Calculated properties

1. manganese bismuth telluride (#166): r2SCAN+rVV10 magnetization M 0.00 μB/atom
2. CrGd4OS6 (#9): DFT (r2SCAN) magnetization M 0.00 μB/atom
3. GdCeAs (#139): DFT (r2SCAN) magnetization M 2.27 μB/atom
4. Sn3Co2Y3 (#63): DFT (r2SCAN) magnetization M 0.00 μB/atom
5. CeCrF5 (C2/c): r2SCAN+U magnetization M 0.71 μB/atom
6. InFe4Hf5 (#123): DFT (r2SCAN) magnetization M 0.00 μB/atom
7. UPdCaSe3 (#11): DFT (r2SCAN) magnetization M 0.39 μB/atom
8. LuCoGe (Pnma): DFT (r2SCAN) magnetization M 0.00 μB/atom
9. Y3SbS (Cmcm): r2SCAN+rVV10 magnetization M 0.10 μB/atom
10. TiVRu2 (Fm-3m): DFT (r2SCAN) magnetization M 0.00 μB/atom
11. NiTi4P6O24 (#148): r2SCAN+U magnetization M 0.06 μB/atom
12. UAg2CeO2Se2 (#99): DFT (r2SCAN) magnetization M 0.49 μB/atom
13. MnAgRb2S4 (#70): r2SCAN+rVV10 magnetization M 0.25 μB/atom
14. CuTa2O6 (P42/mnm): DFT (r2SCAN) magnetization M 0.11 μB/atom
15. MnW7 (#166): DFT (r2SCAN) magnetization M 0.00 μB/atom
16. WTa3SeS7 (#160): r2SCAN+rVV10 magnetization M 0.16 μB/atom
17. HfCoRbS3 (#11): DFT (r2SCAN) magnetization M 0.00 μB/atom
18. Sr2Ca4Bi3O2 (I4/mmm): r2SCAN+rVV10 magnetization M 0.00 μB/atom
19. CuAlF6 (R-3): DFT (r2SCAN) magnetization M 0.25 μB/atom
20. La2MgZn2 (P4/mbm): DFT (r2SCAN) magnetization M 0.26 μB/atom
21. BaO2 (Pnma): DFT (r2SCAN) magnetization M 0.00 μB/atom
22. Ti4ZnAlO2 (P-6m2): DFT (r2SCAN) magnetization M 0.22 μB/atom
23. ScLaGe (#129): DFT (r2SCAN) magnetization M 0.58 μB/atom
24. PuCuCl6 (#12): r2SCAN+rVV10 magnetization M 0.38 μB/atom